Calculated properties

Calculations on LiZnSiPN4 (#7) with r²SCAN+rVV10 yield a volume of 9.7 Å³ per atom.
With rev-vdW-DF2, we obtain for PbThI6 (lead thorium iodide) (#146) an energy above competing phases of 11 meV/atom.
Calculations on LiVMo3O12 (lithium vanadium molybdenum oxide) (#1) with r²SCAN+rVV10 yield a density of 4.49 g/cm³, an energy above competing phases of 33 meV/atom and a cohesive energy of 5.65 eV/atom.
With r²SCAN+rVV10, we obtain for BeV2O6 (beryllium vanadium oxide) (#122) a density of 2.37 g/cm³, an energy above competing phases of 55 meV/atom and a cohesive energy of 5.99 eV/atom.